When an O atom (neighbours Zn at 1.99 Å (which has 3 O), In at 2.08 Å (5 O), In at 2.11 Å (5 O), Zn at 2.42 Å (4 O); 2.39 Å from the defect) at an O vacancy (charge 0; the missing O was bonded to 1 In and 3 Zn; nearest metals Zn at 1.5 Å, Zn at 1.7 Å, Zn at 1.7 Å, Zn at 2.7 Å and In at 3.0 Å) in amorphous InZnO_x (In/Zn = 1/1) is calculated with r2SCAN with a full core hole (remark: such values missed their lab check; a learned potential made the glass; it may ionize in a larger cell; includes a lasting rearrangement of the glass), the O K-edge absorption onset shift relative to the same atom without the defect is -0.65 eV and the O K-edge XANES centroid shift (same atom, with defect minus without) is -0.26 eV. We ran binary-encounter-Bethe (BEB) theory on Hartree-Fock orbitals with an ωB97M-V threshold on gaseous YMe2(OH) (name: hydroxodimethylyttrium) (remark: not checked against measurements; Hartree-Fock's electronic state may differ from DFT's) and found that its σ_max (total electron-impact ionization) is 13.0 Å² and its electron energy at the peak of the ionisation cross section is 72 eV. We ran r2SCAN with semicore states on an O atom (bonded to 2 In and 1 Zn at 1.88 to 2.12 Å) in a-InGaZnO4 at a low density of 5.24 g/cm³ (quenched structure 1, no defects) (remark: such values missed their lab check; a learned potential made the glass) and found that its C_Q(¹⁷O) is 3.95 MHz. When the gas-phase dissociative electron attachment e⁻ + InMe2(Me-amd) → InMe2⁻ + Me-amd (Me-amd: N,N'-dimethylacetamidinato) is calculated with B2GP-PLYP-D3(BJ)//ωB97X-D3(BJ) (remark: not checked against measurements), the thermodynamic energy threshold E_thr at 0 K is 2.55 eV. We ran optB88-vdW//r2SCAN+rVV10 on the reaction Mo(MeCp)(CO)2(NO) → C8H6MoNO3* + H* (by C-H scission; Mo(MeCp)(CO)2(NO) = dicarbonyl(methylcyclopentadienyl)(nitrosyl)molybdenum) on bare Cu(111) (0.88 nm² cell) (remark: not checked against measurements) and found that its energy change of reaction from isolated reactants to adsorbed products is -0.34 eV. When electron ionization of gaseous BH3(NH3) with neutral loss of BH3 to leave NH3⁺ and 2 free electrons is calculated with B2GP-PLYP-D3(BJ)//ωB97X-D3(BJ) (remark: not checked against measurements), the thermodynamic energy threshold E_thr at 0 K is 11.14 eV. We ran HSE06-D3(BJ)//r2SCAN+rVV10 on the reaction O-H* + TiCl4 → O-TiCl3* + HCl at a full inhibitor layer of butanethiol (bound by BuSH + OH* → C4H9S* + H2O; 2.7 per nm²) on a-TiO2 slab with 4.1 surface OH per nm² (in-plane cell area 1.46 nm²) (remark: not checked against measurements; an unconfirmed saddle; one patch of a glass that a learned potential made) and found that its transition-state energy relative to the separated reactants is -0.90 eV, its E_a from the adsorbed state is 0.95 eV and its change in transition-state energy due to the inhibitor (inhibited − uninhibited, most favorable site on each) is 0.39 eV. We ran ωB97M-V//ωB97X-D3(BJ) on the gas-phase dissociative electron attachment e⁻ + c-C3H6 → C3H5 (SMILES [CH]1CC1) + H⁻ (parent molecule: cyclopropane) (remark: not checked against measurements) and found that its thermodynamic energy threshold E_thr at 0 K is 3.85 eV. When the band of the umbrella of CH3 bonded to Si (3 modes per cell) at the reacting site after the step O-H* + SiMe3(NMe2) → O-SiMe3* + HNMe2 on hydroxylated MgO(111), with 13.1 bridging OH per nm² (0.9 nm² cell) is calculated with r2SCAN+rVV10 (remark: such values missed their lab check in r2SCAN+rVV10; the product may have lower forms), the ω_harm (intensity-weighted mean) is 1248 cm⁻¹ and the ω_harm (D in place of H) is 992 cm⁻¹. When an oxygen-on-selenium substitution (OSe) in orthorhombic GeAsSe [Pnna] is calculated with r2SCAN+rVV10 with HSE06 band edges (remark: a charge may not be stable; a further charge may be stable), the maximum stable charge state is 0.00 e and the lowest stable charge state q is -2 e. We ran RPBE-D3//r2SCAN+rVV10 on ZrCp(NMe2)3 adsorbed on fluorinated α-Al2O3(0001), with 15.3 bridging F per nm² (adsorbed without dissociation, 0.73/nm²) (remark: not checked against measurements) and found that its ΔE_ads (negative means binding) is -0.64 eV. We ran r²SCAN on Fe on W's site in W [Im-3m] and found that its ΔV_rel, 216-site supercell is -3.1 Å3, its nearest defect atom–W distance is 2.73 Å, its QTAIM charge of the Fe defect atom is 0.12 e and its μ_Fe of the defect atom (local, > 0 if aligned with the cell moment) is 2.74 μ_B.